the reaction Mo(NH2)Cl2* + H* → Mo(NH2)Cl* + HCl* on Mo/N-terminated β-Mo2N(001)
functional: RPBE//rev-vdW-DF2
remark: this method puts whole depositions too far uphill; the program warned about an electronic state
reaction energy with each species adsorbed separately: 1.59 eV

the reaction MoCl5* + Al* → MoCl4* + AlCl* on Mo(110)
functional: rev-vdW-DF2
remark: this method puts whole depositions too far uphill
reaction energy with each species adsorbed separately: -1.00 eV

Ru(10-15) surface reaction Cp + O → cyclo[CCHCHCHCH] + OH (all species adsorbed)
functional: RPBE//rev-vdW-DF2
remark: not checked against measurements
reaction energy with each species adsorbed separately: 0.32 eV

clean (110) surface of tungsten, reaction Hf(NMe2)4 → C8H23HfN4* + H* (by C-H scission; Hf(NMe2)4 = tetrakis(dimethylamido)hafnium) at a full inhibitor layer of acetylacetone (enol) (bound by Hacac → C5H7O2* + ½ H2; 2.7 per nm²), 1.48 nm² cell
functional: optB88-vdW//r2SCAN+rVV10
remark: not checked against measurements; a product has no bond to the surface, and might desorb
ΔE_rxn (separated reactants → adsorbed products): 0.01 eV

CH₂N* → CH₂* + N* on the Si-terminated CoSi₂(111) surface
functional: RPBE//rev-vdW-DF2
remark: not checked against measurements; the surface itself rearranges
reaction energy with each species adsorbed separately: 1.03 eV

surface reaction TiBr₄(ads) + AlH₂(ads) → AlH₂Br(ads) + TiBr₃(ads) on Al-terminated Al₃Ti(110)
functional: r2SCAN+rVV10//rev-vdW-DF2
remark: this method puts whole depositions too far uphill; may include the slab's own magnetism; the program warned about an electronic state
reaction energy with each species adsorbed separately: -0.17 eV

chlorine transfer from adsorbed SiCl₃ to the Si-terminated (10-11) surface of hexagonal MoSi₂ to form adsorbed SiCl₂
functional: r2SCAN+rVV10//rev-vdW-DF2
remark: not checked against measurements
reaction energy with each species adsorbed separately: -0.97 eV

non-crystalline SiO₂ with 4.1 surface OH groups per square nanometer, reaction O-H* + MoCl5 → O-MoCl4* + HCl at a full inhibitor layer of trimethoxy(phenyl)silane (bound by SiPh(OMe)3 + H* → SiC8H11O2* + CH4O; 2.1 per nm²), 1.45 nm² cell
functional: optB88-vdW//r2SCAN+rVV10
remark: not checked against measurements; one patch of a glass that a learned potential made; the slab has a lower form
ΔE, separated reactants → separated products: 0.30 eV

NH₂/NH-terminated β-Si₃N₄(0001) (6.0 NH₂ nm⁻², 6.0 NH nm⁻²), reaction N-H* + Si2Cl6 → N-SiCl3* + SiHCl3 (first ligand exchange; SiCl3 = trichlorosilyl), 1.50 nm² cell
functional: ωB97M-V//r2SCAN+rVV10
remark: not checked against measurements
energy of reaction between isolated reactants and isolated products: -1.32 eV
ΔE_rxn from the separated reactants to the adsorbed products, prior to desorption: -1.92 eV
E_des of the gaseous product: 0.60 eV

the reaction Si(CH3)(CHCH2)* → SiCH3* + CH2CH* on Al-terminated θ-CuAl2(001)
functional: r2SCAN+rVV10//rev-vdW-DF2
remark: not checked against measurements
reaction energy with each species adsorbed separately: -0.31 eV

the reaction cyclo[CH(SiI3)CHCHCHCH]* → (Cp)* + SiI3* on Si-terminated Mo3Si(110)
functional: rev-vdW-DF2
remark: not checked against measurements
reaction energy with each species adsorbed separately: -0.62 eV

hydroxylated m-ZrO₂(-111) surface (4.5 bridging OH/nm²), reaction O-H* + Ru(EtCp)(NC4H4) → O-Ru(NC4H4)* + EtCpH (Ru(EtCp)(NC4H4) = (ethylcyclopentadienyl)(pyrrolyl)ruthenium), 1.33 nm² cell
functional: ωB97M-V//r2SCAN+rVV10
remark: not checked against measurements
ΔE_rxn (separated reactants → adsorbed products): 0.47 eV
ΔE, separated reactants → separated products: 1.90 eV
energy of the separated products relative to the separated reactants, with surface annealing: 1.33 eV
product desorption energy: 1.44 eV